According to RPBE//rev-vdW-DF2, the elementary step Si2H6* → SiH3SiH2* + H* over the silicon-terminated (021) facet of C49-phase TiSi2 (axis convention a < c < b) (remark: not checked against measurements) has a ΔrE for separately adsorbed species of -0.91 eV.

According to harmonic transition-state theory on optB88-vdW//rev-vdW-DF2, the reaction CH3OH* → CH3O* + H* on Rh(111) precovered with 9.9 CO per nm² (1.01 nm² cell) (remark: the same calculation in rev-vdW-DF2 missed its lab check on clean surfaces' barriers; the barrier may be too high, as the path starts above the reactants' lowest state) has a base-10 logarithm of the forward reaction rate constant in s⁻¹ at 200 °C of 0.3, a base-10 logarithm of the forward reaction rate constant in s⁻¹ at 300 °C of 2.4, a base-10 logarithm of the forward reaction rate constant in s⁻¹ at 400 °C of 4.0, a log10 of the reverse rate constant in s⁻¹ at 300 °C, per site at unit coverages of 5.4 and a log10 of the reactive sticking probability at 300 °C, assuming no blocking by the layer of -8.4.